At the r²SCAN+rVV10 level, Pb substituting for In in InAsO4 (Cmcm) (1 in 8) shows a total spin moment per cell of 0.936 μ_B and a maximum atom-resolved spin moment of 0.194 μ_B. At the LDA level, substitutional fluorine on the oxygen site (next to 2 Ge) in orthorhombic YAlGeO5 (Pbam, No. 55) (1/20 substitution) (remark: doubtful: the moment doesn't fit the electron count, so bands are partly filled on this k-mesh) shows a total spin moment per cell of 0.520 μ_B and a maximum atom-resolved spin moment of 0.064 μ_B. At the LDA level, substitutional platinum on the cobalt site in hexagonal Ru2IrCo (P-6m2, No. 187) (25% Pt-doped) (remark: doubtful) shows a total spin moment per cell of 1.938 μ_B. At the PBEsol level, substitutional lead on the niobium site in orthorhombic barium metaniobate (Pbam, No. 55) (25% Pb-doped) (remark: doubtful: the moment doesn't fit the electron count, so bands are partly filled on this k-mesh) shows a total spin moment per cell of 0.591 μ_B and a maximum atom-resolved spin moment of 0.153 μ_B.